DFT results

| compound | case | theory | remark | polarisation switching barrier measured from the polar form [meV per 5-atom cell] | switching barrier, reversed → polar form [meV per 5-atom cell] |
|---|---|---|---|---|---|
| an α-In2Se3-type monolayer of GaInS2Se (S-Ga-Se-In-S from the bottom) | the polar form is the one with its fourfold metal below, uniform polarization reversal at fixed lattice | DFT-r2SCAN | not checked against measurements | 438.67 | 10.56 |
| an α-In2Se3-type monolayer of Ga2S2Se (S-Ga-S-Ga-Se from the bottom) | the polar form is the one with its fourfold metal below, uniform polarization reversal at fixed lattice | DFT-r2SCAN | not checked against measurements | 65.74 | 37.71 |